| crystal | symmetry | case | method | remark | result |
|---|---|---|---|---|---|
| BaMg5As4 | P-3m1, no. 164 | Vac(As) defect, 2d site at (1/3, 2/3, 0.39) | r2SCAN with HSE06 band edges | further charges may be stable | PL band width W(300 K) for electron capture by the +2 state 0.37 eV |
| Ge2ON2 | Cmc2_1, no. 36 | H(i) defect | HSE06 hybrid DFT | - | (+1/-1) level relative to the valence band maximum 3.83 eV; (+1/-1) level's depth below the conduction band minimum 0.60 eV |
| IrPTe | Pbca, no. 61 | O(P) defect | r2SCAN with HSE06 band edges | - | ZPL (h⁺ capture at q = 0) 1.03 eV; structural relaxation energy after a defect of charge 0 captures a hole 0.16 eV; mean phonon energy ħω for hole capture at q = 0 35 meV; lower limit on the Huang–Rhys factor for hole capture by a center of charge 0 4.6; classical barrier height Eb for nonradiative h⁺ capture at q = 0 1.18 eV; photoluminescence peak energy for radiative recombination of a valence-band hole with the defect in charge state 0 0.87 eV |
| SrTaF7 | P2_1/m, no. 11 | H(i) defect | DD-RSH-CAM | - | (+1/-1) level relative to the valence band maximum 8.67 eV; (+1/-1) level's depth below the conduction band minimum 3.04 eV |
| B2 TiCo(111) surface | - | top layer half a plane of Ti, then Co | r2SCAN meta-GGA | - | directionally averaged tensile surface stress 2.3 N/m |
| Y(CN2)F | P21/m | S on F's site | r2SCAN with HSE06 band edges | - | number of unpaired electrons per defect of charge +1 0.00; number of unpaired electrons per defect of charge 0 1; number of unpaired electrons per defect of charge -1 0.00 |
| ordered SiSe1.5S0.5 | Cm, no. 8 | N(S) defect | r2SCAN+rVV10 with HSE06 band edges | further charges may be stable | number of unpaired electrons per defect of charge 0 1; number of unpaired electrons per defect of charge -1 0.00 |
| LaFe2AsN | Cmcm | (001) surface, ending in half a plane of LaAs over Fe | r2SCAN meta-GGA | - | work function φ 3.36 eV |
| Ba2Ag2NiO2Se2(103) surface | I4/mmm, no. 139 | top layer half a plane of OSe2, then BaAg | r2SCAN meta-GGA | - | occupied surface-state energy relative to the VBM 0.14 eV; directionally averaged tensile surface stress -0.8 N/m |
| Cu6Zn3Sn3Se4S8(20-1) surface | Cm, no. 8 | top layer Zn3Sn3S6, then Cu6Se4S2, from the bulk band edges | r2SCAN meta-GGA | - | E_vac − E_VBM 5.23 eV |
| AgIn0.5Ga0.5Te2 | I-42d, no. 122 | statistically disordered mixed crystal | r2SCAN+rVV10 | - | formation energy per atom -0.31 eV/atom |
| Bi3AsS6 | P21/m | - | r2SCAN+rVV10 | - | ionization potential (IP) of the isolated layer 5.55 eV; monolayer electron affinity 4.33 eV; monolayer thickness between outermost atomic centers 10.16 Å; bulk layer spacing d 11.26 Å; closest atomic contact between neighboring layers 3.27 Å |